First-principles data

r²SCAN with a full core hole predicts that an O atom (of a hydroxyl; neighbours Zn at 2.09 Å (which has 4 O), In at 2.16 Å (6 O), Zn at 2.18 Å (6 O); H at 0.977 Å; 0.98 Å from the defect) at interstitial H (charge +1; as a hydroxyl; nearest metals Zn at 2.4 Å, Zn at 2.6 Å, In at 2.7 Å, In at 2.7 Å and In at 2.8 Å) in amorphous InGaZnO_x (In/Ga/Zn molar ratio 2/2/1) (broadening of 1 eV, energy axis shifted so the ZnO peak matches experiment) (remark: not checked against measurements; a learned potential made the glass) has a peak absorption cross section at the oxygen K edge (1st peak out of 3) of 1.18 Mb, a maximum cross-section σ$_{max}$ of O K-edge absorption peak 2 of 3 of 0.96 Mb and an absolute height of the 3rd of 3 oxygen K-edge absorption peaks of 0.39 Mb.
r²SCAN with a full core hole predicts that an O atom (neighbours Ga at 1.82 Å (which has 4 O), In at 2.07 Å (6 O), In at 2.19 Å (5 O)) in amorphous indium gallium oxide with an atomic In:Ga ratio of 2:1 (lower-energy rearrangement of defect-free quenched sample 4, with a broadening of 1 eV, photon energies calibrated to the peak measured for ZnO) (remark: not checked against measurements; a learned potential made the glass) has a peak absorption cross section at the oxygen K edge (1st peak out of 4) of 1.24 Mb, a maximum cross-section σ$_{max}$ of O K-edge absorption peak 2 of 4 of 0.74 Mb, an absolute height of the 3rd of 4 oxygen K-edge absorption peaks of 0.74 Mb and a σ$_{abs}$ at the 4th of 4 O K-edge maxima of 0.46 Mb.
LAK with a full core hole on r²SCAN geometries predicts that an O atom (neighbours Zn at 1.95 Å (which has 4 O), Zn at 2.04 Å (4 O), In at 2.13 Å (6 O), In at 2.32 Å (6 O)) in amorphous InGaZnO_x (In/Ga/Zn molar ratio 4/2/3) (melt-quench model no. 5, without defects, 1 eV smearing, energy calibration from the experimental ZnO peak position) (remark: not checked against measurements; a learned potential made the glass) has a peak absorption cross section at the oxygen K edge (1st peak out of 2) of 1.10 Mb and a maximum cross-section σ$_{max}$ of O K-edge absorption peak 2 of 2 of 0.58 Mb.
LAK with a full core hole on r²SCAN geometries gives an O atom (neighbours Ga at 1.82 Å (which has 4 O), In at 2.08 Å (5 O), In at 2.11 Å (4 O); 2.57 Å from the defect) at an O vacancy (charge 0; the missing O was bonded to 2 In and 1 Ga; nearest metals In at 1.3 Å, In at 1.9 Å, Ga at 2.6 Å, Zn at 3.1 Å and In at 3.9 Å) in amorphous In-Ga-Zn oxide (In:Ga:Zn = 4:1:1) (1 eV broadening, energy scale calibrated to ZnO's measured peak) (remark: not checked against measurements; a learned potential made the glass) a peak absorption cross section at the oxygen K edge (1st peak out of 4) of 0.70 Mb, a maximum cross-section σ$_{max}$ of O K-edge absorption peak 2 of 4 of 0.84 Mb, an absolute height of the 3rd of 4 oxygen K-edge absorption peaks of 0.92 Mb and a σ$_{abs}$ at the 4th of 4 O K-edge maxima of 0.84 Mb.
r²SCAN with a full core hole gives an O atom (neighbours Ga at 1.82 Å (which has 4 O), Ga at 1.88 Å (4 O), Zn at 1.99 Å (4 O)) in amorphous gallium zinc oxide with an atomic Ga:Zn ratio of 2:1 (melt-quench model no. 6, without defects, 1 eV smearing, energy calibration from the experimental ZnO peak position) (remark: not checked against measurements; a learned potential made the glass) a peak absorption cross section at the oxygen K edge (1st peak out of 3) of 1.34 Mb, a maximum cross-section σ$_{max}$ of O K-edge absorption peak 2 of 3 of 0.79 Mb and an absolute height of the 3rd of 3 oxygen K-edge absorption peaks of 0.65 Mb.
r²SCAN with half a core hole predicts that an O atom (neighbours Zn at 1.89 Å (which has 3 O), Zn at 1.91 Å (3 O), Zn at 1.95 Å (4 O), Zn at 2.13 Å (4 O); 2.73 Å from the defect) at an O vacancy (charge +2; the missing O was bonded to 1 Ga and 2 Zn; nearest metals Ga at 2.3 Å, Zn at 2.4 Å, Zn at 2.9 Å, Ga at 2.9 Å and Ga at 3.1 Å) in amorphous Ga-Zn oxide (Ga:Zn = 1:1) (1 eV broadening, energy scale calibrated to ZnO's measured peak) (remark: not checked against measurements; a learned potential made the glass) has a peak absorption cross section at the oxygen K edge (1st peak out of 2) of 0.74 Mb and a maximum cross-section σ$_{max}$ of O K-edge absorption peak 2 of 2 of 1.08 Mb.
r²SCAN with half a core hole predicts that an O atom (neighbours Zn at 2.00 Å (which has 4 O), Zn at 2.01 Å (4 O), Zn at 2.06 Å (4 O), In at 2.06 Å (4 O); 2.26 Å from the defect) at an O vacancy (charge +2; the missing O was bonded to 2 In and 2 Zn; nearest metals Zn at 2.2 Å, In at 2.5 Å, In at 2.6 Å, Zn at 2.7 Å and Zn at 3.1 Å) in amorphous In-Zn oxide (In:Zn = 1:2) (1 eV broadening, energy scale calibrated to ZnO's measured peak) (remark: not checked against measurements; a learned potential made the glass) has a peak absorption cross section at the oxygen K edge (1st peak out of 2) of 1.34 Mb and a maximum cross-section σ$_{max}$ of O K-edge absorption peak 2 of 2 of 0.65 Mb.
r²SCAN with half a core hole gives an O atom (neighbours In at 2.04 Å (which has 5 O), In at 2.07 Å (5 O), In at 2.10 Å (5 O)) in amorphous InGaZnO_x (In/Ga/Zn molar ratio 10/1/1) (melt-quench model no. 4, without defects, 1 eV smearing, energy calibration from the experimental ZnO peak position) (remark: not checked against measurements; a learned potential made the glass) a peak absorption cross section at the oxygen K edge (1st peak out of 4) of 0.88 Mb, a maximum cross-section σ$_{max}$ of O K-edge absorption peak 2 of 4 of 0.99 Mb, an absolute height of the 3rd of 4 oxygen K-edge absorption peaks of 0.42 Mb and a σ$_{abs}$ at the 4th of 4 O K-edge maxima of 0.42 Mb.
LAK with a full core hole on r²SCAN geometries gives an O atom (neighbours In at 2.18 Å (which has 6 O), In at 2.23 Å (5 O), In at 2.28 Å (6 O), In at 2.29 Å (6 O)) in amorphous indium zinc oxide with an atomic In:Zn ratio of 5:1 (melt-quench model no. 5, without defects, 1 eV smearing, energy calibration from the experimental ZnO peak position) (remark: not checked against measurements; a learned potential made the glass) a peak absorption cross section at the oxygen K edge (1st peak out of 3) of 1.06 Mb, a maximum cross-section σ$_{max}$ of O K-edge absorption peak 2 of 3 of 0.68 Mb and an absolute height of the 3rd of 3 oxygen K-edge absorption peaks of 0.37 Mb.
r²SCAN with half a core hole gives an O atom (neighbours Ga at 1.83 Å (which has 4 O), Ga at 1.83 Å (4 O), In at 2.28 Å (6 O)) in low-density non-crystalline InGaZnO$_{4}$ (mass density 5.24 g/cm³) (melt-quench model no. 7, without defects, 1 eV smearing, energy calibration from the experimental ZnO peak position) (remark: not checked against measurements; a learned potential made the glass) a peak absorption cross section at the oxygen K edge (1st peak out of 3) of 0.96 Mb, a maximum cross-section σ$_{max}$ of O K-edge absorption peak 2 of 3 of 0.91 Mb and an absolute height of the 3rd of 3 oxygen K-edge absorption peaks of 0.59 Mb.
LAK with a full core hole on r²SCAN geometries gives an O atom (neighbours Ga at 1.84 Å (which has 5 O), Ga at 2.09 Å (6 O), In at 2.20 Å (5 O), Ga at 2.25 Å (4 O); 2.43 Å from the defect) at an O vacancy (charge 0; the missing O was bonded to 3 Ga; nearest metals Ga at 1.5 Å, Ga at 1.7 Å, Ga at 2.3 Å, Ga at 3.1 Å and Zn at 3.1 Å) in amorphous InGaZnO_x (In/Ga/Zn molar ratio 1/4/1) (broadening of 1 eV, energy axis shifted so the ZnO peak matches experiment) (remark: not checked against measurements; a learned potential made the glass) a peak absorption cross section at the oxygen K edge (1st peak out of 4) of 0.89 Mb, a maximum cross-section σ$_{max}$ of O K-edge absorption peak 2 of 4 of 0.85 Mb, an absolute height of the 3rd of 4 oxygen K-edge absorption peaks of 0.94 Mb and a σ$_{abs}$ at the 4th of 4 O K-edge maxima of 0.39 Mb.
LAK with a full core hole on r²SCAN geometries gives an O atom (neighbours Zn at 1.96 Å (which has 4 O), Zn at 2.02 Å (4 O), In at 2.24 Å (5 O), In at 2.26 Å (6 O)) in amorphous indium zinc oxide with an atomic In:Zn ratio of 1:1 (melt-quench model no. 6, without defects, 1 eV smearing, energy calibration from the experimental ZnO peak position) (remark: not checked against measurements; a learned potential made the glass) a peak absorption cross section at the oxygen K edge (1st peak out of 2) of 1.01 Mb and a maximum cross-section σ$_{max}$ of O K-edge absorption peak 2 of 2 of 1.00 Mb.
r²SCAN with a full core hole gives an O atom (neighbours Ga at 1.81 Å (which has 5 O), Ga at 1.87 Å (5 O), In at 2.05 Å (7 O)) in amorphous indium gallium oxide with an atomic In:Ga ratio of 1:2 (melt-quench model no. 1, without defects, 1 eV smearing, energy calibration from the experimental ZnO peak position) (remark: not checked against measurements; a learned potential made the glass) a peak absorption cross section at the oxygen K edge (1st peak out of 3) of 1.13 Mb, a maximum cross-section σ$_{max}$ of O K-edge absorption peak 2 of 3 of 0.85 Mb and an absolute height of the 3rd of 3 oxygen K-edge absorption peaks of 0.71 Mb.
r²SCAN with a full core hole gives an O atom (neighbours Ga at 1.87 Å (which has 4 O), In at 2.20 Å (6 O), Zn at 2.22 Å (5 O), In at 2.24 Å (6 O)) in amorphous InGaZnO_x (In/Ga/Zn molar ratio 2/3/1) (melt-quench model no. 7, without defects, 1 eV smearing, energy calibration from the experimental ZnO peak position) (remark: not checked against measurements; a learned potential made the glass) a peak absorption cross section at the oxygen K edge (1st peak out of 5) of 1.06 Mb, a maximum cross-section σ$_{max}$ of O K-edge absorption peak 2 of 5 of 0.95 Mb, an absolute height of the 3rd of 5 oxygen K-edge absorption peaks of 0.70 Mb, a σ$_{abs}$ at the 4th of 5 O K-edge maxima of 0.80 Mb and a σ$_{abs}$ at the 5th of 5 O K-edge maxima of 0.35 Mb.
LAK with a full core hole on r²SCAN geometries predicts that an O atom (neighbours Ga at 1.85 Å (which has 4 O), In at 2.08 Å (6 O), In at 2.14 Å (5 O), In at 2.59 Å (5 O)) in amorphous In-Ga-Zn oxide (In:Ga:Zn = 3:1:1) (defect-free, quenched sample 8, 1 eV broadening, energy scale calibrated to ZnO's measured peak) (remark: not checked against measurements; a learned potential made the glass) has a peak absorption cross section at the oxygen K edge (1st peak out of 2) of 1.17 Mb and a maximum cross-section σ$_{max}$ of O K-edge absorption peak 2 of 2 of 0.86 Mb.
LAK with a full core hole on r²SCAN geometries predicts that an O atom (neighbours In at 2.15 Å (which has 6 O), In at 2.19 Å (6 O), In at 2.24 Å (6 O), In at 2.56 Å (6 O)) in amorphous InGaZnO_x (In/Ga/Zn molar ratio 3/2/1) (melt-quench model no. 3, without defects, 1 eV smearing, energy calibration from the experimental ZnO peak position) (remark: not checked against measurements; a learned potential made the glass) has a peak absorption cross section at the oxygen K edge (1st peak out of 2) of 0.89 Mb and a maximum cross-section σ$_{max}$ of O K-edge absorption peak 2 of 2 of 0.87 Mb.
r²SCAN with half a core hole predicts that an O atom (neighbours Zn at 1.98 Å (which has 4 O), Zn at 1.98 Å (4 O), In at 2.18 Å (6 O), In at 2.18 Å (6 O)) in amorphous indium zinc oxide with an atomic In:Zn ratio of 1:5 (melt-quench model no. 3, without defects, 1 eV smearing, energy calibration from the experimental ZnO peak position) (remark: not checked against measurements; a learned potential made the glass) has a peak absorption cross section at the oxygen K edge (1st peak out of 3) of 1.33 Mb, a maximum cross-section σ$_{max}$ of O K-edge absorption peak 2 of 3 of 0.74 Mb and an absolute height of the 3rd of 3 oxygen K-edge absorption peaks of 0.85 Mb.
LAK with a full core hole on r²SCAN geometries gives an O atom (neighbours Zn at 1.90 Å (which has 4 O), Ga at 1.97 Å (5 O), Zn at 2.02 Å (4 O), Zn at 2.24 Å (4 O)) in amorphous Ga-Zn oxide (Ga:Zn = 1:2) (defect-free, quenched sample 2, 1 eV broadening, energy scale calibrated to ZnO's measured peak) (remark: not checked against measurements; a learned potential made the glass) a peak absorption cross section at the oxygen K edge (1st peak out of 4) of 1.22 Mb, a maximum cross-section σ$_{max}$ of O K-edge absorption peak 2 of 4 of 0.69 Mb, an absolute height of the 3rd of 4 oxygen K-edge absorption peaks of 0.47 Mb and a σ$_{abs}$ at the 4th of 4 O K-edge maxima of 0.40 Mb.
r²SCAN with half a core hole gives an O atom (neighbours Ga at 1.84 Å (which has 4 O), Zn at 1.87 Å (3 O), Zn at 1.94 Å (4 O); 2.41 Å from the defect) at an O vacancy (charge +2; the missing O was bonded to 1 Ga and 3 Zn; nearest metals Zn at 2.1 Å, Zn at 2.2 Å, Zn at 2.3 Å, Ga at 2.4 Å and Zn at 3.5 Å) in amorphous Ga-Zn oxide (Ga:Zn = 1:5) (1 eV broadening, energy scale calibrated to ZnO's measured peak) (remark: not checked against measurements; a learned potential made the glass; includes a lasting rearrangement of the glass) a peak absorption cross section at the oxygen K edge (1st peak out of 2) of 1.10 Mb and a maximum cross-section σ$_{max}$ of O K-edge absorption peak 2 of 2 of 0.44 Mb.
LAK with a full core hole on r²SCAN geometries predicts that an O atom (neighbours Ga at 1.86 Å (which has 4 O), Ga at 1.91 Å (5 O), In at 2.14 Å (6 O); 3.73 Å from the defect) at an O vacancy (charge +2; the missing O was bonded to 1 In and 2 Ga; nearest metals Ga at 2.5 Å, In at 2.7 Å, In at 3.4 Å, Ga at 3.6 Å and Ga at 3.7 Å) in amorphous indium gallium oxide with an atomic In:Ga ratio of 1:5 (broadening of 1 eV, energy axis shifted so the ZnO peak matches experiment) (remark: not checked against measurements; a learned potential made the glass; includes a lasting rearrangement of the glass) has a peak absorption cross section at the oxygen K edge (1st peak out of 3) of 0.92 Mb, a maximum cross-section σ$_{max}$ of O K-edge absorption peak 2 of 3 of 0.84 Mb and an absolute height of the 3rd of 3 oxygen K-edge absorption peaks of 0.83 Mb.
r²SCAN with a full core hole predicts that an O atom (of a hydroxyl; neighbours Ga at 1.91 Å (which has 5 O), Ga at 1.91 Å (6 O); H at 0.971 Å; 0.97 Å from the defect) at interstitial H (charge +1; as a hydroxyl; nearest metals Ga at 2.3 Å, Ga at 2.4 Å, Ga at 2.7 Å, Ga at 2.9 Å and Ga at 3.1 Å) in amorphous gallium zinc oxide with an atomic Ga:Zn ratio of 5:1 (broadening of 1 eV, energy axis shifted so the ZnO peak matches experiment) (remark: not checked against measurements; a learned potential made the glass) has a peak absorption cross section at the oxygen K edge (1st peak out of 2) of 1.75 Mb and a maximum cross-section σ$_{max}$ of O K-edge absorption peak 2 of 2 of 1.06 Mb.
r²SCAN with a full core hole predicts that an O atom (neighbours Zn at 1.91 Å (which has 3 O), Zn at 1.98 Å (4 O), Zn at 2.10 Å (4 O), In at 2.36 Å (5 O); 2.61 Å from the defect) at an O vacancy (charge 0; the missing O was bonded to 2 In and 2 Zn; nearest metals Zn at 1.8 Å, In at 2.2 Å, In at 2.2 Å, Zn at 2.4 Å and Zn at 3.1 Å) in amorphous In-Zn oxide (In:Zn = 1:3) (1 eV broadening, energy scale calibrated to ZnO's measured peak) (remark: not checked against measurements; a learned potential made the glass; it may ionize in a larger cell) has a peak absorption cross section at the oxygen K edge (1st peak out of 4) of 0.89 Mb, a maximum cross-section σ$_{max}$ of O K-edge absorption peak 2 of 4 of 0.92 Mb, an absolute height of the 3rd of 4 oxygen K-edge absorption peaks of 0.46 Mb and a σ$_{abs}$ at the 4th of 4 O K-edge maxima of 0.56 Mb.
LAK with a full core hole on r²SCAN geometries predicts that an O atom (neighbours Zn at 1.97 Å (which has 4 O), In at 2.14 Å (5 O), Zn at 2.20 Å (4 O), In at 2.29 Å (6 O)) in amorphous InGaZnO_x (In/Ga/Zn molar ratio 2/1/3) (melt-quench model no. 4, without defects, 1 eV smearing, energy calibration from the experimental ZnO peak position) (remark: not checked against measurements; a learned potential made the glass) has a peak absorption cross section at the oxygen K edge (1st peak out of 4) of 0.72 Mb, a maximum cross-section σ$_{max}$ of O K-edge absorption peak 2 of 4 of 0.71 Mb, an absolute height of the 3rd of 4 oxygen K-edge absorption peaks of 0.86 Mb and a σ$_{abs}$ at the 4th of 4 O K-edge maxima of 0.81 Mb.
r²SCAN with half a core hole gives an O atom (neighbours Zn at 2.04 Å (which has 4 O), Ga at 2.07 Å (5 O), In at 2.17 Å (5 O), In at 2.24 Å (6 O)) in amorphous In-Ga-Zn oxide (In:Ga:Zn = 1:3:6) (defect-free, quenched sample 6, 1 eV broadening, energy scale calibrated to ZnO's measured peak) (remark: not checked against measurements; a learned potential made the glass) a peak absorption cross section at the oxygen K edge (1st peak out of 2) of 1.31 Mb and a maximum cross-section σ$_{max}$ of O K-edge absorption peak 2 of 2 of 0.50 Mb.